Sc2PBi(11-20) slab (R3m), 3.7 Å thick layer / DFT (PBEsol) / density of states within about 0.2 eV of the Fermi level: 0.115 states/eV per atom